DFT results

- CuK₂Rb₃P₂ in R3̄m: DFT-PBEsol (remark: doubtful) static dielectric constant 15.5
- AlVO₄ (aluminum vanadate) in Cmcm: DFT-PBEsol static dielectric constant 9.3
- SnGeSiO₆ in P312: DFT-PBEsol static dielectric constant 12.3
- NiTiSi in F4̄3m: DFT-PBEsol (remark: doubtful) static dielectric constant 27.6
- AgZn2AlS4 in I-42m: DFT-PBEsol static dielectric constant 8.9
- Na₆H₂ClF₃ in Cm: DFT-PBEsol static dielectric constant 8.6
- K2SCl6 in C2/m: DFT-PBEsol static dielectric constant 10.1
- In₂AlCu₃Se₆ in C2: r²SCAN+D3(BJ) (remark: doubtful) static dielectric constant 12.3
- Cu2HPS4 in P1: DFT-PBEsol static dielectric constant 10.8
- CdCaSrP₂ in Cmc2₁: DFT-PBEsol (remark: doubtful) static dielectric constant 17.7
- Sn3SiO8 in Immm: DFT-PBEsol static dielectric constant 14.7
- TiAl₂SrO₆ in C2/c: DFT-PBEsol static dielectric constant 11.3
- ordered AcOBr₀.₂₅Cl₀.₇₅ in I4mm: DFT-r2SCAN static dielectric constant 13.4
- Sn₃BaO₄ in P6̄2c: DFT-PBEsol static dielectric constant 14.9
- ordered Cd₀.₅Zn₀.₅SiAs₂ in I4̄: DFT-PBEsol (remark: doubtful) static dielectric constant 15.5
- SrMg2H6 in P-31m: DFT-PBEsol static dielectric constant 23.0